1. cubic MgSnO₃ (Pm3̄m): LAK bulk elastic modulus 174 GPa